Calculated properties

According to Boltzmann equation in r2SCAN, Zn3WN4 (Pmn21) (temperature: 300) has an average κL (r2SCAN, 300 K) of 37.7 W m-1 K-1, a smallest principal value of the lattice thermal conductivity tensor at room temperature from the Boltzmann transport equation with r²SCAN of 32.81 W m-1 K-1, a κL anisotropy (max/min) at room temperature from the r²SCAN phonon BTE of 1.23, a r2SCAN BTE mode-averaged phonon linewidth normalized by frequency at room temperature of 0.6 % and an off-diagonal fraction κOD/κL at room temperature (BTE, r2SCAN) of 0.0 %.
According to Boltzmann equation in r2SCAN, PtS (P42/mmc) (temperature: 300) has an average κL (r2SCAN, 300 K) of 75.1 W m-1 K-1, a smallest principal value of the lattice thermal conductivity tensor at room temperature from the Boltzmann transport equation with r²SCAN of 73.55 W m-1 K-1, a κL anisotropy (max/min) at room temperature from the r²SCAN phonon BTE of 1.03, a r2SCAN BTE mode-averaged phonon linewidth normalized by frequency at room temperature of 0.2 % and an off-diagonal fraction κOD/κL at room temperature (BTE, r2SCAN) of 0.0 %.
At the Boltzmann equation in r2SCAN level, TiSnO4 (P2/c) (temperature: 300) shows an average κL (r2SCAN, 300 K) of 11.9 W m-1 K-1.
According to Boltzmann equation in r2SCAN, CuGaGe2P4 (P-42c) has an average κL (r2SCAN, 300 K) of 52.6 W m-1 K-1.